According to r²SCAN, cubic NaAg3F4 in Pm-3m has a total magnetic moment per atom of 0.00 μ_B/atom.
According to r²SCAN+rVV10, orthorhombic MnF2·2H2O in Imm2 has a total magnetic moment per atom of 0.00 μ_B/atom.
According to GGA-PBEsol, monoclinic Ni4PdPt in C2/m has a total magnetic moment per atom of 0.57 μ_B/atom.
At the r²SCAN+rVV10 level, rhombohedral Cs3Mo2I9 in R3m shows a total magnetic moment per atom of 0.00 μ_B/atom.